{"compound": "AgYSe2", "space_group": "P3m1", "method": "r²SCAN", "formation energy from the elements [eV atom⁻¹]": -1.43}
{"compound": "Pb2Cd3MgO8", "space_group": "R-3m", "method": "PBEsol+D3(BJ)", "remark": "doubtful: it includes the strain energy of another functional's geometry", "formation energy from the elements [eV atom⁻¹]": -1.25}
{"compound": "Al4NAs2Bi", "space_group": "I-4", "method": "r²SCAN", "formation energy from the elements [eV atom⁻¹]": -0.46}
{"compound": "Sn5Ge4Si", "space_group": "R3m", "method": "LDA", "formation energy from the elements [eV atom⁻¹]": 0.12}